Simulation summary

According to r2SCAN-D4//ωB97X-D3(BJ), the product complex of the gas-phase ligand exchange Nb((CH3)3CN)(N(CH3)2)3 + AlH(CH3)2 → NbH((CH3)3CN)(N(CH3)2)2 + Al(N(CH3)2)(CH3)2 (spin-zero state) (remark: not checked against measurements) has a ΔH(298 K) relative to separated reactants of -181.9 kJ mol⁻¹. At the HSE06 on r2SCAN+rVV10 geometries level, Ag-doped tetragonal (P42/nmc) ZrO2 with Ag on 6.25% of cation sites and compensating vacancies on 4.69% of O sites (relaxed lattice parameters and positions (zero stress), one Zr30Ag2O61 SQS, no configurational averaging) (remark: not checked against measurements) shows a calculated band-gap energy (counting any defect levels) of 4.3 eV. At the r2SCAN level, CdS (space group F-43m) (in shear on (111) along [1-10], other stresses relaxed) shows a strain along the plane normal under 21% shear of -1.1 %, a strain along the plane normal under 24.5% shear of -1.6 %, a strain along the plane normal under 28% shear of -2.2 %, a strain along the plane normal under 31.5% shear of -2.8 %, a strain along the plane normal under 35% shear of -3.2 % and a strain along the plane normal under 36.8% shear of -3.4 %. At the optB88-vdW//rev-vdW-DF2 level, decomposition of adsorbed RhCl(PF3)2 to adsorbed RhCl(PF3) and adsorbed PF3 on Rh(211) with 4.5 preadsorbed Si atoms per nm² (supercell area of 1.78 nm²) (remark: the same calculation in rev-vdW-DF2 missed its lab check on clean surfaces' barriers; a bond is so stretched that an adsorbate may be little more than its pieces; it may split as it lands; no saddle, as the path falls straight to the products; further bonds break past the saddle) shows a top of the proposed energy profile, referenced to the adsorbed reactant of 0.03 eV. According to HSE06 on r2SCAN+rVV10 geometries, layered hexagonal ZnO alloyed with Cd (8.33% of the cation sublattice), flat layers imposed (Zn44Cd4O48 SQS supercell, one configuration, coherent with wurtzite (0001) at +2% biaxial strain) (remark: not checked against measurements) has an energy difference from the wurtzite film, E − E_film(wurtzite) of 185.6 meV per formula unit. At the HSE06 (partly with r2SCAN force constants) + T-matrix and Boltzmann transport level, the Ti(i) defect in cubic BN (defect conc. 1E20/cm³, charge 0) (remark: the same calculation in r2SCAN missed its lab check; from a small supercell, whose images affect the defect strongly) shows an average defect scattering rate of 3 THz phonons from the force-constant difference alone of 0.37 ns⁻¹, an average defect scattering rate of 4 THz phonons from the force-constant difference alone of 1.2 ns⁻¹, an average defect scattering rate of 6 THz phonons from the force-constant difference alone of 7.2 ns⁻¹, an average defect scattering rate of 8 THz phonons from the force-constant difference alone of 28 ns⁻¹, an average defect scattering rate of 12 THz phonons from the force-constant difference alone of 210 ns⁻¹ and an average defect scattering rate of 16 THz phonons from the force-constant difference alone of 240 ns⁻¹. According to r2SCAN+rVV10, the Cl(i) defect in α-Bi2Se3 has a nearest-neighbor Cl-Se distance (charge state +1) of 2.64 Å. According to LDA, a bilayer of ZrSSe (S-Zr-Se from the bottom) on GaSe midway between AbbA BcA and AbbA CaB stacking (sites lettered from the bottom, anions in capitals, strained to a common lattice) (remark: not checked against measurements) has a total energy with respect to AbbA BcA stacking of 23.04 meV per unit cell, a d_int (distance between the layers' facing atomic planes) of 3.080 Å and a potential step (top vacuum minus bottom vacuum) of -146.9 mV. According to harmonic transition-state theory on RPBE//rev-vdW-DF2, the reaction RhCl3* → RhCl2* + Cl* on Si-terminated MnP-type RhSi(011) (axes b < a < c) precovered with 7.6 Cl per nm² (supercell area of 1.58 nm²) (remark: the layer rearranges into a higher form than its reference, and a lower one may exist; any barrier to entering the layer is left out; may be too fast, as any rise to the separated fragments isn't counted) has a log10 of the reactive uptake coefficient at 300 °C, excluding site blocking by the layer of -11.4. According to r2SCAN with semicore states, an In atom (bonded to 6 O at 2.13 to 2.32 Å) in amorphous In-Zn oxide (In:Zn = 1:1) (defect-free, quenched sample 7) (remark: such values missed their lab check, which had only other elements; a learned potential made the glass) has a quadrupole coupling constant C_Q of ¹¹⁵In of -159 MHz. At the PBEsol level, the band of the umbrella of CH3 bonded to C (mixed with the wag of CH2 bonded to C and N; 7 modes per cell) at the reacting site after the step Si-H* + Hf(NEt2)4 → Si-Hf(NEt2)3* + HNEt2 on Si(100)-(2×1), with one H on each dimer atom (1.2 nm² cell) (remark: not checked against measurements; the product may have lower forms) shows an I_IR per cell (E ⊥ surface) of 11 km/mol. At the rev-vdW-DF2 level, the reaction MoO2I2* + BH2* → MoO2I* + BH2I* on Mo(111) (remark: this method puts whole depositions too far uphill; a bond is so stretched that an adsorbate may be little more than its pieces; a pose with a barely broken bond is lower) shows an energy of reaction with all species adsorbed separately of 3.68 eV. According to HSE06 ΔSCF on r2SCAN geometries, an O atom (neighbours Zn at 2.03 Å (which has 4 O), In at 2.10 Å (5 O), In at 2.11 Å (6 O), In at 2.17 Å (6 O); 3.94 Å from the defect) at an O vacancy with one H 2.7 Å away (charge -1; as H on metal; the missing O was bonded to 1 In and 3 Zn; the metals nearest to the vacant site are Zn at 1.6 Å, Zn at 1.8 Å, In at 2.0 Å, Zn at 2.2 Å and Zn at 3.1 Å) in amorphous 5:1:6 indium-gallium-zinc oxide (remark: not checked against measurements; a learned potential made the glass; it may ionize in a larger cell; metals trap two of the electrons, and in HSE06 such forms are almost never as stable as charge +1; without the cell's charged background, about 0.2 eV higher per unit of positive charge) has a XPS chemical shift ΔE_b of the O 1s level relative to its mean in the defect-free film of -0.11 eV. At the r2SCAN level, (111) cleavage through a layer of substitutional Sn on Cu sites in Cu (space group #225) (Sn coverage 18.09 atoms nm⁻² or 1 per primitive 1×1 cell of the plane, no net cell charge, cut through a 2.06 Å interlayer gap, Sn embedded in the bulk before separation) (remark: estimated from the stress that remains) shows a sheet-normal dilatation of 1.05 Å. At the harmonic transition-state theory on RPBE//rev-vdW-DF2 level, the reaction Ni(CH2CHCH2)(Cp)* → Ni(CH2CHCH)(Cp)* + H* on Ni/Si-terminated NiSi(111) precovered with 2.6 H per nm² (supercell area of 1.16 nm²) (remark: the layer rearranges into a higher form than its reference, and a lower one may exist; the surface itself rearranges; may be too fast, as any rise to the separated fragments isn't counted; the reactant is unbound in this method, so this means little) shows a lg(k_fwd/s⁻¹) at 200 °C of -1.1, a lg(k_fwd/s⁻¹) at 300 °C of 1.3 and a lg(k_fwd/s⁻¹) at 400 °C of 3.0. According to r2SCAN, an O atom (bonded to 2 In and 2 Zn; 3.90 Å from the defect) at interstitial H (charge -1; as a hydroxyl; nearest metals Zn at 2.5 Å, Ga at 2.7 Å, Zn at 2.7 Å, In at 2.9 Å and In at 2.9 Å) in amorphous 2:1:3 indium-gallium-zinc oxide (remark: such values missed their lab check; a learned potential made the glass; it may ionize in a larger cell; metals trap two of the electrons, and in HSE06 such forms are almost never as stable as charge +1; includes a lasting rearrangement of the glass) has a ¹⁷O quadrupolar coupling constant C_Q of -1.84 MHz and an EFG asymmetry parameter η of 0.70.